DFT results

HSE06 + transition-state theory with r2SCAN prefactors run on H_i in a-In-Ga-Zn-O (In:Ga:Zn = 1:2:1), N = 171 atoms, sample 7 (remark: a learned potential made the glass; the activation energy is too high, to judge by measurements) finished: log10 diffusion coefficient (cm²/s) of the defect with charge +1 at T = 100 °C = -16.9, log10 diffusion coefficient (cm²/s) of the defect with charge +1 at T = 200 °C = -13.6, log10 diffusion coefficient (cm²/s) of the defect with charge +1 at T = 300 °C = -11.5, log10 diffusion coefficient (cm²/s) of the defect with charge +1 at T = 400 °C = -10.1
PBEsol on HSE06 geometries run on monoclinic HfO2, substitutional P impurity at the O site, charge 0, spin 1/2, on the O site with 3 Hf at a mean 2.08 Å, about C1 symmetry, nucleus: Hf with 6 O at 2.06 to 2.28 Å and 1 P at 2.45 Å, 2.45 Å from the atom with the most spin (remark: this charge is never the stable one; the isotropic part lacks core polarization) finished: isotropic component of the ¹⁷⁷Hf hyperfine tensor = 69.7 MHz, dipolar ¹⁷⁷Hf hyperfine coupling constant T (A∥ = a_iso + 2T) = 7.38 MHz